Calculated properties

Mo(110), with half a layer of O in threefold hollows (2×1), C atom (in C2H6N; bonded to 3 H and N; one of 2 alike) of the adsorbed product of the step Ti(NMe2)4 → Ti(NMe2)3* + NMe2*, coverage 0.89 per nm² by r2SCAN ΔSCF on r2SCAN+rVV10 geometries (remark: its lab check passed, but had no case like this; the product may have lower forms) → E_B(C 1s) (E_F = 0, calibrated to one experimental line) 285.24 eV
amorphous SiO2 with 4.1 Si-CH3 per nm², C atom (in C7H6O; bonded to 3 C) of reacted benzaldehyde (turned into C8H9O (with CH3 from the slab, on Si)), coverage 0.69 per nm² by PBEsol ΔSCF on r2SCAN+rVV10 geometries (remark: its lab check passed, but had no case like this; one small patch, and a learned potential made the glass; other products may be lower) → carbon 1s ionisation energy referred to the adsorbate-free surface's vacuum level after calibration against a single measured line 289.28 eV
clean W(110), C atom (bonded to 2 H and 2 C; C-C 1.52 to 1.53 Å) of intact adsorbed HexSH, surface coverage 0.88 nm⁻² by r2SCAN ΔSCF on r2SCAN+rVV10 geometries (remark: its lab check passed, but had no case like this; at best metastable, as a reacted form is lower; the hole is probably overscreened in this small cell; a charge-transfer final state, so the main line may lie higher) → E_B(C 1s) (E_F = 0, calibrated to one experimental line) 285.51 eV
(0001) face of ruthenium with 25% of its hcp hollows filled by oxygen in a 2×2 superstructure, C atom (bonded to 2 O) of intact adsorbed CO2, surface coverage 0.99 nm⁻² by r2SCAN ΔSCF on r2SCAN+rVV10 geometries → E_B(C 1s) (E_F = 0, calibrated to one experimental line) 289.40 eV
bare Si(100), with buckled dimers (p(2×2)), C atom (bonded to O and W, and to Si of the surface) of intact adsorbed W(CO)6, coverage 0.85 per nm² by r2SCAN ΔSCF on r2SCAN+rVV10 geometries (remark: its lab check passed, but had no case like this; at best metastable, as a reacted form is lower; less sure, as electrons probably drifted into a level that the hole pulls down) → carbon 1s ionisation energy referred to the adsorbate-free surface's vacuum level after calibration against a single measured line 290.48 eV
HfO2(-111) (monoclinic, hydroxylated, 2.3 terminal OH nm⁻² + 2.3 bridging OH nm⁻²), C atom (bonded to H, C and N; one of 2 alike) of intact adsorbed 1,3-dimethylimidazol-2-ylidene, surface coverage 0.76 nm⁻² by r2SCAN ΔSCF on r2SCAN+rVV10 geometries (remark: its lab check passed, but had no case like this) → carbon 1s ionisation energy referred to the adsorbate-free surface's vacuum level after calibration against a single measured line 291.29 eV
clean α-Al2O3(0001) surface, C atom (bonded to 2 H, N and C; one of 4 alike) of intact adsorbed SiH2(NEt2)2, surface coverage 0.73 nm⁻² by r2SCAN ΔSCF on r2SCAN+rVV10 geometries (remark: its lab check passed, but had no case like this; partly dissociated, with a bond stretched by over 18%) → carbon 1s ionisation energy referred to the adsorbate-free surface's vacuum level after calibration against a single measured line 290.56 eV